Calculated properties

HSE06 run on monoclinic Ag1 F6 Sr1 Zn1 (C2/c) finished: clamped-ion dielectric permittivity ε(∞) = 2.32, real part of the refractive index = 1.52, optical birefringence = 0.145, below-bandgap Fresnel reflectance = 0.043, αel = 10.1 Å³ per formula unit